Calculations on cubic Laves phase LuCo2 [Fd-3m] with GGA-PBEsol yield an average current spin polarisation with electron–phonon scattering alone of 69 %, a phonon-limited current spin polarization P, maximized over direction of 69 %, an absolute value of the average spin polarisation of the phonon-limited current of 69 % and a lowest principal resistivity ρ_min at 300 K (phonon scattering only) of 26.97 uOhm cm.